reaction LuBr⁺(g) → Lu⁺(g) + Br(g) by ωB97M-V//ωB97X-D3(BJ) (remark: not checked against measurements; includes a large, rough spin-orbit shift) -> dissociation energy at 0 K 2.93 eV
otherwise clean Si(001)-(2×1) with one subsurface C atom directly below the reaction site, reaction SiH2Cl* → SiH2* + Cl* (decomposition of an adsorbed fragment; the group's Cl moves to a surface Si atom that is two bonds from its site, and its Si atom bonds to a surface Si atom that is two bonds from its site) at the two atoms of one dimer (Si-SiH2Cl and Si-Cl), 2.36 nm² cell by transition-state theory on RPBE//r2SCAN+rVV10 (remark: r2SCAN+rVV10 missed its lab check on barriers; a state with two lone dangling bonds may have a lower, spin-polarized form; other bonds change too) -> log10(k/s⁻¹) at 400 °C 6.2, log10(k/s⁻¹) at 600 °C 7.7, log10(k/s⁻¹) at 800 °C 8.7, log10(k/s⁻¹) at 1000 °C 9.4